Simulation summary

* orthorhombic Ru₂Si (Pnma, orthorhombic), silicon atoms randomly occupying ruthenium lattice sites, concentration 9% on the ruthenium sublattice, 6.2 per 100 sites overall: DFT (PBEsol) shortest Si–Si distance 2.37 angstrom, minimum Si–Ru nearest-neighbor distance 2.28 angstrom, shortest Ru–Ru distance 2.56 angstrom
* TiN (Fm-3m), randomly placed Si atoms on Ti sites, 12.0 per 100 lattice sites, or 24% of the Ti sites: DFT (PBEsol) shortest Si–Si distance 2.79 angstrom, minimum Si–Ti nearest-neighbor distance 2.80 angstrom, minimum Si–N nearest-neighbor distance 1.80 angstrom, shortest Ti–Ti distance 2.71 angstrom, minimum Ti–N nearest-neighbor distance 1.98 angstrom, shortest N–N distance 2.52 angstrom